Simulation summary

crystal	case	theory	remark	result
low-k organosilicate glass (SiCOH) with a 1:1 CH3:Si ratio (Si<sub>22</sub>C<sub>22</sub>O<sub>33</sub>H<sub>66</sub> supercell)	one HF molecule, at one cell's bottleneck, centred 0.51 Å from the nearest atom of the undisturbed glass, closest contact H to O 1.57 Å	transition-state theory on r²SCAN+rVV10	not checked against measurements; the glass is a bond-switching model; a lower path may be missing; uncertain by an order of magnitude or more; a real film may be far more permeable	log_10 of the 200 °C dilute-gas permeability through that cell, expressed in mol s⁻¹ m⁻¹ Pa⁻¹ -13.3; log_10 of the 400 °C dilute-gas permeability through that cell, expressed in mol s⁻¹ m⁻¹ Pa⁻¹ -13.6
a-HfSiO<sub>4</sub>	one H2O molecule, at one cell's bottleneck, centred 1.93 Å from the nearest atom of the undisturbed glass, closest contact H to O 1.71 Å	transition-state theory on r²SCAN+rVV10	not checked against measurements; a learned potential made the glass; for the intact gas, which may also react with the glass; the gas only turns or shifts at the saddle; the barrier is only a lower bound for its path; uncertain by an order of magnitude or more; a real film may be far more permeable	log_10 of the 200 °C dilute-gas permeability through that cell, expressed in mol s⁻¹ m⁻¹ Pa⁻¹ -23.9; log_10 of the 400 °C dilute-gas permeability through that cell, expressed in mol s⁻¹ m⁻¹ Pa⁻¹ -21.6; log_10 of the 900 °C dilute-gas permeability through that cell, expressed in mol s⁻¹ m⁻¹ Pa⁻¹ -19.1